DFT results

formula; space group; case; functional; summed spin population Σρ(C) [electrons]; summed spin population Σρ(Pt) [electrons]; summed spin population Σρ(Si) [electrons]
4H-silicon carbide; P6₃mc; Ptᵢ center, 4H polytype, charge -1, spin 1/2, about C1 symmetry; DD-PBE0 on HSE06 geometries; 0.39; 0.00; 0.61